Computed values

crystal & space group & functional & result \\
\hline
Gd2Bi & #194 & PBE & largest local moment 7.43 μ_B; magnetic polarization J 2.00 T; absolute spin polarisation at the Fermi level 61 %; FM stabilisation energy against the most favourable competing order 15 meV per magnetic atom \\
Eu2Be2AsP & P-6m2 & r2SCAN, from the elastic constants & polycrystalline longitudinal sound velocity 4.97 km/s; polycrystalline transverse sound velocity 3.15 km/s; Θ_D (elastic) 387 K \\
Cr2SbAsO6 & #26 & HSE06 & computed minimum direct band gap 2.53 eV \\
Cs2CrTiCl6 & #12 & r2SCAN+rVV10 & mass density 3.54 g/cm³; energy relative to competing phases 26 meV per atom; cohesive energy 3.83 eV atom⁻¹ \\
GdIr2Ge2 & #139 & r2SCAN & mass density 12.89 g/cm³; energy relative to competing phases -19 meV per atom; cohesive energy 6.03 eV atom⁻¹; Fermi-level density of states 0.34 per eV per atom \\
Co2PdS3 & #131 & r2SCAN+rVV10 fit to orders, Monte Carlo & Néel point from a spin-model fit to magnetic orders 287 K \\
Cs3NaBr2 & P-3m1 & r2SCAN+rVV10 & ΔE_f -1.3 eV atom⁻¹ \\
MnPaF7 & #74 & r2SCAN+U & net spin moment 0.0 μ_B/atom \\